Simulation summary

RbLiZnS₂ [I-4m2, tetragonal]; HSE; computed band gap 3.70 eV
KCaCrF₆ [P-31c, trigonal]; HSE; computed band gap 6.07 eV
LiYPd₂Ge₂ [P-3m1, trigonal]; HSE; computed band gap 0.00 eV
Tl3Y(BO3)2 [P-3m1]; HSE; computed band gap 3.45 eV